DFT results

α-quartz silicon dioxide (space group No. 154), defect pair of carbon incorporated on the silicon sublattice and fluorine incorporated on the oxygen sublattice, charge 0, spin 1/2, about C1 symmetry, nucleus: O with 1 C at 1.37 Å and 1 Si at 1.64 Å, 1.37 Å from the atom with the most spin; HSE; ¹⁷O isotropic hyperfine coupling constant -8.31 MHz; ¹⁷O anisotropic hfi parameter (A∥ − a)/2 -17.3 MHz; ¹⁷O nuclear quadrupole coupling e²Qq/h -9.23 MHz; asymmetry parameter η 0.46; atomic spin population (Voronoi partitioning) 0.090 electrons; integrated s spin density inside the atomic PAW sphere 0.001 electrons
monoclinic hafnia (space group No. 14), ruthenium incorporated on the hafnium sublattice, charge -1, spin 1/2, about C1 symmetry, nucleus: O with 3 Hf at 2.12 to 2.24 Å and 1 Ru at 2.18 Å, 2.18 Å from the atom with the most spin; r2SCAN on HSE06 geometries (remark: in a test radical the isotropic part was over 25% off the all-electron value); ¹⁷O isotropic hyperfine coupling constant -12.6 MHz; ¹⁷O anisotropic hfi parameter (A∥ − a)/2 -4.35 MHz
α-Al2O3 (space group R-3c), Mg on Al's site next to interstitial H, charge +2, spin 1, about C1 symmetry, nucleus: O with 4 Al at 1.87 to 2.02 Å, 2.48 Å from the atom with the most spin; PBEsol on HSE06 geometries; ¹⁷O isotropic hyperfine coupling constant -6.26 MHz; ¹⁷O anisotropic hfi parameter (A∥ − a)/2 -13.7 MHz; ¹⁷O nuclear quadrupole coupling e²Qq/h -1.26 MHz; atomic spin population (Voronoi partitioning) 0.168 electrons
InGaZnO4 (space group P2/m), Hg on Ga's site, Ga and Zn ordered in rows, charge 0, spin 1/2, about Cs symmetry, nucleus: O with 1 Ga at 1.85 Å, 2 Zn at 1.95 to 2.18 Å and 1 Hg at 2.21 Å, 2.88 Å from the atom with the most spin, mean of 2 alike; r2SCAN on HSE06 geometries (remark: in a test radical the isotropic part was over 25% off the all-electron value); ¹⁷O isotropic hyperfine coupling constant -19.2 MHz; ¹⁷O anisotropic hfi parameter (A∥ − a)/2 -17.3 MHz
HfZrO4 (space group Pc), Fe on Hf's site, polar orthorhombic phase, Hf and Zr in alternate (001) planes, charge +2, spin 2, about C1 symmetry, nucleus: O with 1 Fe at 1.83 Å and 2 Zr at 2.14 to 2.22 Å, 1.83 Å from the atom with the most spin; r2SCAN on HSE06 geometries (remark: a lower, rearranged state exists; the ground state is unsure; in a test radical the isotropic part was over 25% off the all-electron value); ¹⁷O isotropic hyperfine coupling constant -5.31 MHz; ¹⁷O anisotropic hfi parameter (A∥ − a)/2 4.04 MHz
hafnon (hafnium orthosilicate), nitrogen incorporated on the oxygen sublattice, charge 0, spin 1/2, about Cs symmetry, nucleus: O with 1 Si at 1.62 Å and 2 Hf at 2.11 to 2.28 Å, 2.85 Å from the atom with the most spin, mean of 2 alike; HSE; ¹⁷O isotropic hyperfine coupling constant -2.44 MHz; ¹⁷O anisotropic hfi parameter (A∥ − a)/2 -1.70 MHz; ¹⁷O nuclear quadrupole coupling e²Qq/h -2.88 MHz; asymmetry parameter η 0.87; atomic spin population (Voronoi partitioning) 0.008 electrons; l = 1 component of the spin population in the atom's PAW sphere 0.007 electrons
monoclinic ZrO2 (space group P21/c), C on O's site next to interstitial H, charge 0, spin 1/2, on the O site with 3 Zr at a mean 2.09 Å, about C1 symmetry, nucleus: O with 4 Zr at 2.14 to 2.27 Å, 2.63 Å from the atom with the most spin; HSE (remark: this charge is never the stable one); ¹⁷O isotropic hyperfine coupling constant -8.17 MHz; ¹⁷O anisotropic hfi parameter (A∥ − a)/2 -4.17 MHz; ¹⁷O nuclear quadrupole coupling e²Qq/h -0.71 MHz; asymmetry parameter η 0.20; atomic spin population (Voronoi partitioning) 0.024 electrons; integrated s spin density inside the atomic PAW sphere 0.001 electrons